{"formula": "CoNdGe2", "sg": "Cmcm", "xc": "r²SCAN", "ΔEf [eV/atom]": -0.64}
{"formula": "Ga2Ag5Mg2", "sg": "C2/c", "xc": "r²SCAN", "mean atomic volume [Å³ per atom]": 17.9}
{"formula": "LaCu", "sg": "Cmcm", "xc": "r²SCAN", "plasma frequency ωp [eV]": 3.50, "Fermi-surface rms average of vF [×10⁵ m/s]": 3.97, "ρ0λ product [×10⁻¹⁶ Ω m²]": 17.1, "smallest intraband plasma frequency [eV]": 3.01, "largest principal value of ωp [eV]": 3.74, "product of bulk resistivity and mean free path (ρ0λ) along the optimal axis [×10⁻¹⁶ Ω m²]": 15.1}
{"formula": "GaPt4Ba2Sb3", "sg": "P-4m2", "xc": "r²SCAN", "width of the energy range where the principal components of Re ε differ in sign [eV]": 0.00, "average interband ε₂ between 800 and 2500 nm": 28}
{"formula": "RuVTa2", "sg": "Fm-3m", "xc": "r²SCAN", "C11 [GPa]": 402, "C12 [GPa]": 147, "C44 [GPa]": 85.2}
{"formula": "IrNiCoTi", "sg": "Pmmm", "xc": "r²SCAN", "calculated electronic band gap [eV]": 0.00}
{"formula": "PtIrTi6", "sg": "Pm-3", "xc": "r²SCAN", "bare intraband plasma frequency ħω_p [eV]": 3.22, "lowest plasmon energy [eV]": 13.49, "LSPR quality factor −ε′/ε″ (λ = 633 nm)": 0.30, "solar-weighted absorptance of an optically thick sample [%]": 38, "visible transmittance T_vis at a film thickness of 10 nm [%]": 20, "average interband ε₂ between 800 and 2500 nm": 52}
{"formula": "In3RhMgY", "sg": "Pmma", "xc": "r²SCAN", "bare intraband plasma frequency ħω_p [eV]": 3.86, "minimum unscreened plasma energy over polarizations [eV]": 3.66, "lowest plasmon energy [eV]": 12.71, "solar-weighted absorptance of an optically thick sample [%]": 43, "visible transmittance T_vis at a film thickness of 10 nm [%]": 17, "width of the energy range where the principal components of Re ε differ in sign [eV]": 0.00}
{"formula": "WFeRhIr", "sg": "I-4m2", "xc": "r²SCAN", "reflectance at 450 nm [%]": 58, "reflectance at 550 nm [%]": 60, "reflectance at 633 nm [%]": 58, "reflectance at 650 nm [%]": 58}
{"formula": "Fe2YGdO6", "sg": "Pmc2_1", "xc": "r2SCAN+U shifted to the HSE06 gap", "static refractive index n(0)": 2.20, "high-frequency dielectric constant": 4.83, "refractive index at 589 nm": 2.28, "optical anisotropy Δn in the long-wavelength limit": 0.043, "double refraction for 589 nm light": 0.050, "νd": 19}
{"formula": "Ag2SmSi2", "sg": "I4/mmm", "xc": "r²SCAN", "mean atoms-in-molecules (AIM) charge on Sm [e]": 1.59, "mean atoms-in-molecules (AIM) charge on Ag [e]": -0.37, "mean atoms-in-molecules (AIM) charge on Si [e]": -0.43}
{"formula": "Al16Co3La4", "sg": "P4/mmm", "xc": "r²SCAN", "plasma frequency ωp [eV]": 2.44, "Fermi-surface rms average of vF [×10⁵ m/s]": 4.46, "ρ0λ product [×10⁻¹⁶ Ω m²]": 39.3, "smallest intraband plasma frequency [eV]": 1.22, "largest principal value of ωp [eV]": 2.87, "product of bulk resistivity and mean free path (ρ0λ) along the optimal axis [×10⁻¹⁶ Ω m²]": 29.1}